Simulation summary

We ran HSE06-D3(BJ)//r²SCAN+rVV10 with a CCSD(T) cluster correction on the reaction O-GaMe2* + glycol → O-GaMe(OCH2CH2OH)* + CH4 (co-reactant's ligand exchange; following O-H* + GaMe3 → O-GaMe2* + CH4; the grafted Ga is bonded to one O and one OH of the surface) on α-cristobalite SiO₂(101) surface with 4.9 single silanol groups/nm² (simulation cell of area 1.63 nm²) (remark: not checked against measurements; includes a rearrangement of the surface) and found that its binding energy of the reactant to the surface (negative if bound) is -1.23 eV.
When the reaction N-H* + Ta(NtBu)(NEt2)3 → N-Ta(NHtBu)(NEt2)3* (addition across a double bond) on β-Si₃N₄(0001) surface with 6.0 NH₂/nm² and 6.0 NH/nm² (simulation cell of area 1.50 nm²) is calculated with HSE06-D3(BJ)//r²SCAN+rVV10 with a ωB97M-V cluster correction (remark: not checked against measurements), the binding energy of the reactant to the surface (negative if bound) is -1.06 eV and the ΔE from reactants at infinite separation to product is 0.29 eV.
When the reaction SiH2Br2(g) → SiH2Br* + Br* (dissociative adsorption; the two halves go to facing atoms of two dimer rows) at whichever two nearby dimer atoms give the lowest path (bare Ge and bare Ge) on clean Ge(001)-2×1 (2.56 nm² cell) is calculated with rev-vdW-DF2//r²SCAN+rVV10 (remark: not checked against measurements), the E_ads of the unreacted molecule (negative = bound) is -0.49 eV, the overall reaction energy, from the separated reactants to the product is -1.30 eV and the reaction energy relative to the separated reactants, product at the best site found is -1.40 eV.
We ran RPBE//r²SCAN+rVV10 on the reaction Si-H* + La(iPrCp)3 → Si-La(iPrCp)2* + iPrCpH (ligand exchange on a hydrogen-ended surface) on H/Si(100)-(2×1) with one H at each end of every dimer (simulation cell of area 1.18 nm²) (remark: not checked against measurements) and found that its binding energy of the reactant to the surface (negative if bound) is 0.46 eV, its energy of the separated products relative to the separated reactants is 1.00 eV, its ΔE from infinitely separated reactants to infinitely separated products for the best of the sites tested is 1.35 eV, its ΔE_rxn from separated reactants to products still adsorbed on the surface is 2.07 eV and its gaseous product desorption energy is -1.06 eV.
When the reaction O-H* + Si2Cl6 → O-Si(SiCl3)Cl2* + HCl (first ligand exchange; SiCl3 = trichlorosilyl) on hydroxylated α-Al₂O₃ (0001) with terminal and bridging OH densities of 5.1 and 5.1 nm⁻² respectively (simulation cell of area 1.37 nm²) is calculated with rev-vdW-DF2//r²SCAN+rVV10 (remark: not checked against measurements), the binding energy of the reactant to the surface (negative if bound) is -0.46 eV, the energy of the separated products relative to the separated reactants is -0.70 eV, the ΔE from infinitely separated reactants to infinitely separated products for the best of the sites tested is -0.78 eV, the ΔE_rxn from separated reactants to products still adsorbed on the surface is -0.94 eV and the gaseous product desorption energy is 0.23 eV.
When the reaction O-ZnEt* + H2O2 → O-Zn(OEt)* + H2O (oxidant's insertion; following O-H* + ZnEt2 → O-ZnEt* + C2H6; the grafted Zn is bonded to one O and one OH of the surface) on hydroxylated wurtzite ZnO(0001), with 5.6 bridging OH per nm² (1.08 nm² cell) is calculated with RPBE//r²SCAN+rVV10 (remark: not checked against measurements; the polar slab has an unscreened field), the E_ads of the unreacted molecule (negative = bound) is -0.64 eV.
We ran HSE06-D3(BJ)//r²SCAN+rVV10 on the reaction NH3(g) + C2H5* → NH2* + C2H6(g) (exchange with a surface group; the molecule's H atom bonds to the surface group's C atom, and the rest of the molecule stays on the surface) at a surface In atom on otherwise clean InN(10-10) (a neighbouring N bears H, 1.61 nm² cell) (remark: not checked against measurements) and found that its E_ads of the unreacted molecule (negative = bound) is -1.49 eV, its overall reaction energy, from separated reactants to separated products is -0.44 eV and its reaction energy to the adsorbed product state, referenced to the separated reactants, before desorption is -0.27 eV.
We ran RPBE//r²SCAN+rVV10 on the reaction C2H4(g) → C2H4* (addition to dangling bonds; one C atom bonds to each site) at the two atoms of one dimer (bare C and bare C) on otherwise H-covered diamond(001)-2×1 (1.01 nm² cell) (remark: not checked against measurements) and found that its E_ads of the unreacted molecule (negative = bound) is 0.10 eV and its overall reaction energy, from the separated reactants to the product is -2.15 eV.
We ran r²SCAN+rVV10 on the reaction H2O(g) → OH* + H* (dissociative adsorption; OH goes to the Ge atom and H to the Sn atom) at the two atoms of one dimer (bare Ge and bare Sn) on clean Ge(001)-(2×1) surface (surface supercell of 2.56 nm²) (remark: not checked against measurements) and found that its E_ads of the unreacted molecule (negative = bound) is -0.68 eV and its overall reaction energy, from the separated reactants to the product is -0.87 eV.
We ran r²SCAN+rVV10 on the reaction O-Mg(C5H5)* + H2O → O-Mg(OH)* + CpH (co-reactant's ligand exchange; following O-H* + MgCp2 → O-Mg(C5H5)* + CpH; the grafted Mg is bonded to two O and one OH of the surface) on hydroxylated m-HfO₂(1̄11) surface with 2.3 nm⁻² terminal and 2.3 nm⁻² bridging OH (simulation cell of area 1.31 nm²) (remark: not checked against measurements) and found that its binding energy of the reactant to the surface (negative if bound) is -1.45 eV, its energy of the separated products relative to the separated reactants is -0.14 eV, its ΔE from infinitely separated reactants to infinitely separated products for the best of the sites tested is -0.35 eV, its ΔE_rxn from separated reactants to products still adsorbed on the surface is -1.19 eV and its gaseous product desorption energy is 1.06 eV.
When the reaction SiH4(g) → SiH3* + H* (dissociative adsorption; SiH3 goes to the Al atom and H to the N atom) at two top atoms that face each other across a trough (bare Al and bare N) on clean AlN(10-10) (1.23 nm² cell) is calculated with rev-vdW-DF2//r²SCAN+rVV10 (remark: not checked against measurements), the E_ads of the unreacted molecule (negative = bound) is -0.48 eV and the overall reaction energy, from the separated reactants to the product is -1.46 eV.
When the reaction O-H* + SiH3(NiPr2) → O-SiH3* + HNiPr2 (first ligand exchange) on hydroxylated β-Ga2O3(010), with 5.8 terminal OH and 5.8 bridging OH per nm² (1.37 nm² cell) is calculated with r²SCAN+rVV10 (remark: not checked against measurements), the binding energy of the reactant to the surface (negative if bound) is -0.84 eV and the ΔE from infinitely separated reactants to infinitely separated products for the best of the sites tested is -0.81 eV.
When the etch step F2(g) → F (on a further Ge) + F (on the site's neighbour Ge and a further Si), with the surface's Ge-Si parted (the first reaction of F2 near the Ge-Ge back bond of (*Ge)(*Si)(*SiF)GeF) on Si₀.₅Ge₀.₅(100)(2×1) with two F per dimer (one on each atom) (near the site: one Ge that starts bonded to Si at 2.37, Ge at 2.43, Ge at 2.45 and Ge at 2.45 Å, 1.22 nm² cell) is calculated with RPBE//r²SCAN+rVV10 (remark: not checked against measurements; one random arrangement of the alloy), the adsorption energy ΔE_ads of the unreacted species (more negative = more strongly bound) is 0.26 eV and the energy of the product state with respect to the non-interacting reactants is -4.41 eV.
When the reaction AlMe3 → AlMe2* + Me* (dissociative adsorption) on clean Cu(100) (surface supercell of 1.01 nm²) is calculated with RPBE//r²SCAN+rVV10 (remark: not checked against measurements), the E_ads of the unreacted molecule (negative = bound) is 0.20 eV and the overall reaction energy, from the separated reactants to the product is 0.30 eV.
We ran rev-vdW-DF2//r²SCAN+rVV10 on the reaction C3H8(g) → CH(CH3)2* + H* (dissociative adsorption; CH(CH3)2 goes to the Ga atom and H to the N atom) at two bonded surface atoms (bare Ga and bare N) on pristine GaN(112̄0) (simulation cell of area 1.14 nm²) (remark: not checked against measurements) and found that its binding energy of the reactant to the surface (negative if bound) is -0.41 eV and its ΔE from reactants at infinite separation to product is -0.75 eV.